Simulation summary

Na$_4$MnSn$_3$S$_8$ (#166), tin-119 Mössbauer spectra | r2SCAN | Sn Mössbauer isomer shift with respect to CaSnO$_3$ or SnO$_2$ 2.20 mm/s | Sn Mössbauer ΔE$_Q$ -0.35 mm/s | electric field gradient V$_{zz}$ at Sn 4.17 ×10²¹ V/m² | (V$_{xx}$ − V$_{yy}$)/V$_{zz}$ at the Sn site 0.21
Mn$_3$Co$_2$RuAs$_3$ (#38) | r2SCAN | single-crystal elastic constant C11 225 GPa | single-crystal elastic constant C12 107 GPa | single-crystal elastic constant C13 111 GPa | single-crystal elastic constant C22 175 GPa | single-crystal elastic constant C23 77.2 GPa | single-crystal elastic constant C33 224 GPa
Tl$_2$AcScTe$_4$ (#10) | HSE06 | theoretical bandgap energy 0.8 eV
YNiZn (#189) | r2SCAN | lightness (L*) 79 | CIELAB a* (+ red, − green) 1 | b* (CIELAB color) -2 | CIELAB chroma 2
LaRhPtGa$_2$ (#129) | r2SCAN | unscreened Drude plasma energy 4.62 eV | minimum unscreened ħω_p over polarizations 2.98 eV | energy of the lowest-lying plasmon 12.78 eV | plasmonic quality factor −ε$_1$/ε$_2$ at 633 nm 0.05 | total solar absorptance of an opaque surface 38 % | daylight transmission at 10 nm thickness 29 %
Sr2Ag4Zn3Al (P-4m2) | r2SCAN | interband contribution to ε$_2$ at 0.5 eV 96 | interband contribution to ε$_2$ at 0.75 eV 63 | interband contribution to ε$_2$ at 1 eV 42 | interband contribution to ε$_2$ at 1.25 eV 30 | interband contribution to ε$_2$ at 1.5 eV 23 | interband contribution to ε$_2$ at 2 eV 10
Ca$_2$Pd$_4$Ga$_3$Si (#115) | r2SCAN | unscreened Drude plasma energy 4.59 eV | minimum unscreened ħω_p over polarizations 3.86 eV | energy of the lowest-lying plasmon 12.94 eV | plasmonic quality factor −ε$_1$/ε$_2$ at 633 nm 1.1 | total solar absorptance of an opaque surface 29 % | daylight transmission at 10 nm thickness 35 %
Sr$_4$Ag$_3$Zn (#25) | r2SCAN | daylight transmission at 10 nm thickness 46 % | energy width ΔE of the hyperbolic window 0.00 eV | absorptive part ε$_2$ of the interband dielectric function averaged from 800 to 2500 nm 32
La$_6$CuSn$_2$ (#189) | r2SCAN | 5d-projected local density of states at the Fermi level per eV per lanthanum atom 0.85 | 4f-projected local density of states at the Fermi level per eV per lanthanum atom 0.085 | 3d-projected local density of states at the Fermi level per eV per copper atom 0.11 | 5s-projected local density of states at the Fermi level per eV per tin atom 0.010 | 5p-projected local density of states at the Fermi level per eV per tin atom 0.15
LaNi$_2$Ga$_4$ (#62) | r2SCAN | average Bader charge of La 1.48 e | average Bader charge of Ni -0.65 e | average Bader charge of Ga -0.04 e
TlGdW$_2$O$_8$ (#15) | r2SCAN | electron effective mass along a direction 19° from [001] 1.1 m0 | electron mass in a direction 19° away from the perpendicular to the b–c plane 2.8 m0 | electron mass parallel to the b-axis 7.1 m0
BaPu(AsO$_4$)$_2$ (#12) | r2SCAN | density of states effective mass for electrons 16 m0 | conduction band effective density of states N$_c$ at 300 K 1.6e+21 cm⁻³ | energy offset of the next same-spin conduction band 0.43 eV | energy separation to the opposite-spin conduction band minimum 0.93 eV | effective hole mass 7.0 m0 | m$_{dh}$* 4.0 m0
Sc5Ga2Sn (I4/mcm) | r2SCAN | average Bader charge of Sc 1.34 e | average Bader charge of Ga -2.05 e | average Bader charge of Sn -2.42 e
RbLiHfS3 (Cmcm) | HSE06 | theoretical E$_g$ (direct) 2.66 eV | theoretical band gap including spin-orbit coupling 2.48 eV | theoretical minimum direct band gap with spin-orbit coupling 2.64 eV
ordered Hg$_{0.75}$Cd$_{0.25}$S (#31) | r2SCAN + SOC | spin-orbit-induced spin splitting in the valence band 0.00 meV | valence-band spin-splitting coefficient α 0.28 eV Å | conduction-band spin splitting 0.00 meV
AgMnVO4 (Pnma) | r2SCAN+U | electron band mass 1.40 m0